Computed values

[GFN1-xTB (tight binding)] NbS₄W, two-dimensional (2D) nanosheet, both in-plane lattice constants changed by +1.6%: density of states within about 0.2 eV of the Fermi level = 0.867 states/eV per atom, energy relative to the unstrained cell = 5.382 meV/atom, mean in-plane stress, positive in tension = 1.495 N/m